DFT results

| Formula | System | Functional | Remark | Result |
|---|---|---|---|---|
| hydroxylated m-HfO2(-111) with terminal and bridging OH coverages of 2.3 and 2.3 nm⁻² | C atom (in C9H24HfN3O3; bonded to 2 H, N and C; one of 2 alike) of the adsorbed product of the step O-Hf(NEtMe)3* + O3 → O-Hf(NEtMe)2(NMeCHMe-OOOH)* (earlier: Hf(NEtMe)4 binds at O-H and loses NEtMe as HNEtMe), coverage 0.76 × 10¹⁴ cm⁻² | HSE06 ΔSCF on r2SCAN+rVV10 geometries | not checked against measurements; the product may have lower forms | ΔBE(C 1s) vs. gas-phase TEMAHf (reference C bonded to 2 H, N and C) -0.08 eV |
| SiO2(101) (α-cristobalite, single SiOH: 4.9 nm⁻²) | C atom (in C9H24HfN3; bonded to 3 H and N; one of 3 alike) of the adsorbed product of the step O-H* + Hf(NEtMe)4 → O-Hf(NEtMe)3* + HNEtMe, coverage 0.61 × 10¹⁴ cm⁻² | r2SCAN ΔSCF on r2SCAN+rVV10 geometries | not checked against measurements; the product may have lower forms | change in C 1s binding energy from its value for C bonded to 3 H and one N in tetrakis(ethylmethylamido)hafnium(IV) vapour -0.19 eV; initial-state C 1s binding energy shift with respect to C bound to 3 H and N in gaseous TEMAH 0.40 eV; final-state contribution to the C 1s core-level shift relative to C bonded to 3 H and N in gas-phase Hf(NEtMe)4 -0.59 eV |
| clean Si-Co-Si trilayer-terminated CoSi2(111) | C atom (in CH3Al; bonded to 3 H and Al) of reacted AlHMe2 (split into CH3Al (on Co and Si), H (on Co and Si) and CH3 (on Si)), coverage 0.91 × 10¹⁴ cm⁻² | r2SCAN ΔSCF on r2SCAN+rVV10 geometries | not checked against measurements; other products may be lower | core-level C 1s binding-energy shift (relative to C bonded to 3 H and Al in gaseous AlHMe2, after adding the adsorbate-free surface's work function) -1.33 eV; initial-state part of the C 1s shift (relative to C bonded to 3 H and Al in gaseous AlHMe2, after adding the adsorbate-free surface's work function) 0.78 eV; final-state (screening) part of the C 1s shift (relative to C bonded to 3 H and Al in gaseous AlHMe2, after adding the adsorbate-free surface's work function) -2.11 eV |
| Si0.5Ge0.5(100)-(2×1), with one H on each dimer atom | C atom (in CH3; bonded to 3 H, and to Si of the surface) of reacted AlMe3 (split into C2H6Al (on Ge) and CH3 (on Si)), coverage 0.82 per nm² | PBEsol ΔSCF on r2SCAN+rVV10 geometries | not checked against measurements; one random arrangement of the alloy; other products may be lower | shift in C 1s binding energy from that of C bonded to 3 H and Al in gaseous trimethylaluminum (TMA) -0.73 eV |
| corundum (Al2O3) | (C_O + Ge_Al) complex, charge -1, atom: C with 1 Ge at 1.78 Å and 3 Al at 1.86 to 1.93 Å, part of the defect | HSE06 ΔSCF on r2SCAN geometries | such values missed their lab check | C 1s core-level binding energy shift relative to substitutional C on the Al site in charge state +1 -12.78 eV |
| clean Si(100)-p(2×2) with buckled dimers | C atom (bonded to 2 H and O, and to Si of the surface) of intact adsorbed HCHO, coverage 0.85 × 10¹⁴ cm⁻² | r2SCAN ΔSCF on r2SCAN+rVV10 geometries | not checked against measurements | chemical shift of the carbon 1s binding energy relative to carbon bound to 2 H and O in HCHO vapour -4.47 eV; initial-state part of the C 1s shift (relative to C bonded to 2 H and O in gaseous HCHO) -0.88 eV; final-state (screening) part of the C 1s shift (relative to C bonded to 2 H and O in gaseous HCHO) -3.59 eV |
| bare AlN(10-10) surface | C atom (bonded to 3 H and In) of intact adsorbed InMe3, coverage 1.08 × 10¹⁴ cm⁻² | HSE06 ΔSCF on r2SCAN+rVV10 geometries | not checked against measurements; partly dissociated, with a bond stretched by over 18%; at best metastable, as a reacted form is lower | ΔBE(C 1s) vs. C bonded to 3 H and In in InMe3(g) -0.19 eV |
| Mo(110) slab with a p(2×1) array of O adatoms in threefold-coordinated hollows (½ monolayer) | C atom (bonded to 3 H and N; one of 8 alike) of intact adsorbed Zr(NMe2)4, coverage 0.89 × 10¹⁴ cm⁻² | RPBE ΔSCF on r2SCAN+rVV10 geometries | not checked against measurements; partly dissociated, with a bond stretched by over 18% | ΔE_B(C 1s) relative to C bound to 3 H and N in TDMAZr vapor, vacuum-referenced by adding the adsorbate-free surface's work function -0.73 eV |
| pristine ruthenium (0001) substrate | C atom (bonded to 3 H and C) of intact adsorbed acetic acid, coverage 0.99 × 10¹⁴ cm⁻² | r2SCAN ΔSCF on r2SCAN+rVV10 geometries | not checked against measurements; the hole is probably overscreened in this small cell; a charge-transfer final state, so the main line may lie higher | C 1s core-level shift (CLS) referenced to C with 3 H and one C as neighbors in the free AcOH molecule, with the surface's pre-adsorption work function added -0.61 eV; C 1s binding-energy shift due to final-state screening (relative to C with bonds to 3 H and C in AcOH vapour, after adding the adsorbate-free surface's work function) -1.77 eV |
| bare NiAl(110) | C atom (bonded to 3 H and O) of intact adsorbed SiMe3(OMe), coverage 1.08 per nm² | PBEsol ΔSCF on r2SCAN+rVV10 geometries | not checked against measurements; the hole is probably overscreened in this small cell | core-level C 1s binding-energy shift (relative to C bonded to 3 H and O in gaseous SiMe3(OMe), after adding the adsorbate-free surface's work function) -0.87 eV |
| Ir(111)-(2×2) with 0.25 ML of O in fcc sites | C atom (bonded to 3 H and N; C-N 1.35 Å; one of 2 alike) of intact adsorbed ZrCp(NMe2)3, coverage 0.98 × 10¹⁴ cm⁻² | r2SCAN ΔSCF on r2SCAN+rVV10 geometries | not checked against measurements | C 1s BE shift (adsorbate-free surface WF added, ref. C bonded to 3 H and N in ZrCp(NMe2)3 gas) -0.52 eV; initial-state part of the C 1s shift (relative to C bonded to 3 H and N in gaseous ZrCp(NMe2)3, after adding the adsorbate-free surface's work function) 2.52 eV; final-state (screening) part of the C 1s shift (relative to C bonded to 3 H and N in gaseous ZrCp(NMe2)3, after adding the adsorbate-free surface's work function) -3.04 eV |
| SiO2 on 4H-SiC(0001) and (000-1) (model 2) | C atom (bonded to 3 Si at 1.79 to 1.80 Å; 0.0 Å from the defect's centre; 0.8 Å into the 4H-SiC from the interface at the C face (000-1) of 4H-SiC) at a C dangling bond (backed by three Si) (charge -1; 0.8 Å into the 4H-SiC from the interface at the C face (000-1) of 4H-SiC) in a stack | PBEsol ΔSCF on HSE06 geometries | atoms' shifts narrowly missed their lab check; one small model of the interface | C 1s BE shift (reference: mean peak position inside defect-free 4H-SiC) -1.81 eV; initial-state component of the C 1s binding-energy shift, referenced to the average peak position inside pristine 4H-SiC -1.73 eV; screening term in ΔE_B(C 1s), with the mean line inside the defect-free 4H-SiC taken as zero -0.08 eV |
| cubic diamond (C) | S_C center, charge 0, atom: C with 3 C at 1.51 to 1.55 Å and 1 S at 1.74 Å, 1.7 Å from the defect | PBEsol ΔSCF on r2SCAN geometries | such values missed their lab check | ΔE_B(C 1s) relative to the perfect crystal 0.34 eV |
| bare NiSi (010) substrate (Pnma axes, b < a, c) | C atom (in C2H5Ga; bonded to 2 H, C and Ga) of reacted GaEt3 (split into C2H5Ga (on Ni) and 2 × C2H5 (on Si)), coverage 0.89 × 10¹⁴ cm⁻² | r2SCAN ΔSCF on r2SCAN+rVV10 geometries | not checked against measurements; the thin slab distorts; the surface is metastable, as it has a lower form; other products may be lower | core-level C 1s binding-energy shift (relative to C bonded to 2 H, C and Ga in gaseous GaEt3, after adding the adsorbate-free surface's work function) -0.73 eV; initial-state part of the C 1s shift (relative to C bonded to 2 H, C and Ga in gaseous GaEt3, after adding the adsorbate-free surface's work function) 1.45 eV; final-state (screening) part of the C 1s shift (relative to C bonded to 2 H, C and Ga in gaseous GaEt3, after adding the adsorbate-free surface's work function) -2.18 eV |
| hydroxylated wurtzite ZnO(0001) (5.6 bridging OH/nm²) | C atom (bonded to 2 H, O and C) of intact adsorbed EtOH, coverage 0.92 × 10¹⁴ cm⁻² | PBEsol ΔSCF on r2SCAN+rVV10 geometries | not checked against measurements; the slab has an unscreened polarization field; at best metastable, as a reacted form is lower; a bond of the surface opens | core-level C 1s binding-energy shift (relative to C bonded to 2 H, O and C in gaseous EtOH) -2.34 eV |
| clean cubic TaN(100) in a distorted geometry | C atom (in C4F2; bonded to C, and to N and 2 Ta of the surface) of reacted hexafluorobutadiene (split into C4F2 (on N and Ta) and 4 × F (on Ta)), coverage 0.65 × 10¹⁴ cm⁻² | PBEsol ΔSCF on r2SCAN+rVV10 geometries | not checked against measurements; the thin slab distorts; the surface is metastable, as it has a lower form; the slab is probably too thin, so it may be 0.4 eV off; other products may be lower | C 1s core-level shift (CLS) referenced to C with 2 F and one C as neighbors in the free C4F6 molecule, with the surface's pre-adsorption work function added -8.02 eV |
| 2H-MoS2 | (C_S + V_S) complex, 2H polytype, at the measured lattice, charge 0, atom: C with 3 Mo at 1.96 Å, part of the defect | HSE06 ΔSCF on r2SCAN geometries | such values missed their lab check | C 1s core-level binding energy shift relative to substitutional C on the S site in charge state -2 1.86 eV |
| a-Si3N4 with 4.3 NH2 sites and 4.3 NH sites per nm² of surface | C atom (bonded to 2 H, N and C) of intact adsorbed BuNH2, coverage 0.86 × 10¹⁴ cm⁻² | r2SCAN ΔSCF on r2SCAN+rVV10 geometries | not checked against measurements; one small patch, and a learned potential made the glass; the surface is metastable, as it has a lower form; a bond of the surface opens | core-level C 1s binding-energy shift (relative to C bonded to 2 H, N and C in gaseous BuNH2) -0.24 eV; initial-state part of the C 1s shift (relative to C bonded to 2 H, N and C in gaseous BuNH2) 1.03 eV; final-state (screening) part of the C 1s shift (relative to C bonded to 2 H, N and C in gaseous BuNH2) -1.27 eV |
| 4H-SiC(0001), with one OH on each top Si atom | C atom (in C8H25HfN4; bonded to 3 H and N; one of 8 alike) of reacted Hf(NMe2)4 (turned into C8H25HfN4 (with H from the slab, on O)), coverage 1.02 per nm² | PBEsol ΔSCF on r2SCAN+rVV10 geometries | not checked against measurements; an idealized termination; other products may be lower | C 1s XPS peak shift in binding energy, with C bonded to 3 H and one N in vapor-phase Hf(NMe2)4 set to zero -0.50 eV |
| pristine rhodium (111) substrate | C atom (in C2H5; bonded to 3 H and C) of the adsorbed product of the step ZnEt2 → ZnEt* + Et*, coverage 1.01 × 10¹⁴ cm⁻² | PBEsol ΔSCF on r2SCAN+rVV10 geometries | not checked against measurements; the product may have lower forms | shift in carbon 1s binding energy from that of C bonded to 3 H and C in diethylzinc (DEZ) vapor, once the pre-adsorption surface work function is added -1.43 eV |
| bare W(110) | C atom (in C6H5S; bonded to H and 2 C, and to W of the surface; C-C 1.44 Å, C-surface W 2.53 Å; one of 2 alike) of reacted PhSH (split into C6H5S (on W) and H (on W)), coverage 0.88 per nm² | RPBE ΔSCF on r2SCAN+rVV10 geometries | not checked against measurements; other products may be lower | core-level C 1s binding-energy shift (relative to C bonded to H and 2 C in gaseous PhSH, 1.39 and 1.40 Å from its heavy neighbours, after adding the adsorbate-free surface's work function) -0.74 eV |
| bare amorphous InGaZnO4 substrate | C atom (bonded to 3 H and Al; C-Al 2.03 Å) of intact adsorbed AlMe3, coverage 0.86 × 10¹⁴ cm⁻² | HSE06 ΔSCF on r2SCAN+rVV10 geometries | not checked against measurements; one small patch, and a learned potential made the glass; at best metastable, as a reacted form is lower | shift in C 1s binding energy from that of C bonded to 3 H and Al in gaseous trimethylaluminum (TMA) 0.21 eV |